DFT (PBEsol) run on Ta6GeSi (Pm-3), -2% (001) biaxial strain finished: theoretical band-gap energy = 0.00 eV
DFT (PBE) run on GeTiO4 (F-43m), -3% (001) biaxial strain finished: cell volume per atom = 22.7 Å3/atom
DFT (PBE) run on Fe3Mn (P4/mmm), +1% (110) biaxial strain finished: strain component in the direction normal to (110) = -1.210 %
DFT (PBEsol) run on VTaS5 (P2/m) finished: D_calc = 4.742 g/cm³, ⟨dNN⟩ = 2.274 Å, unit-cell edge length a = 4.406 Å, unit-cell parameter b = 4.641 Å, c-axis length = 13.43 Å, β (conventional cell) = 90.37 deg
MACE-MPA-0 (machine-learned potential) run on ScTi2FeO6 (R3) finished: Hill shear modulus = 46.38 GPa, aggregate Young's modulus Y (VRH) = 127.0 GPa, elastic stiffness c11 = 254.8 GPa, elastic stiffness c12 = 141.4 GPa, elastic stiffness c13 = 122.9 GPa, elastic stiffness c33 = 192.4 GPa
DFT (PBEsol) run on SnGaScMgN4 (Pm), +3.6% biaxial strain in (100), no Poisson relaxation finished: elastic strain energy = 33.83 meV/atom, average in-plane stress (tensile positive) = 10.42 GPa
vdW-DF-C09 run on CoPtOSe (R3m) finished: formation energy = -0.33 eV/atom
vdW-DF-C09 run on ZrAlN2 (P-3m1) finished: formation energy = -1.59 eV/atom
TPSS run on hexagonal tungsten(VI) oxide (P6/mmm) (remark: doubtful: it includes the strain energy of another functional's geometry) finished: E − E(P21/c) = 20.11 meV/atom
DFT (PBE) run on NbWS2Se2, 2D sheet finished: theoretical band-gap energy = 0.00 eV
DFT (PBEsol) run on Al3Cu2 (Immm), +0.8% [100] uniaxial strain finished: unit-cell edge length a = 2.754 Å, unit-cell parameter b = 3.617 Å, c-axis length = 13.90 Å, D_calc = 4.991 g/cm³, ⟨dNN⟩ = 2.631 Å, shortest Al nearest-neighbour distance = 2.623 Å
optB88-vdW run on MgLa2P2Te (P-6m2) finished: me* = 0.78 m_e